Computed values

r2SCAN+rVV10 run on Nb(110) + 19.6 S/nm² (adsorbed on the bare surface), lateral cell area of 0.92 nm² (remark: a rebuilt layer, which a real surface needn't reach; from a provisional projection) finished: mean ICOHP per S–Nb bond, added S with 5 Nb neighbours = -2.59 eV, mean sulfur–niobium bond order (ICOBI) for added sulfur bound to 5 Nb = 0.42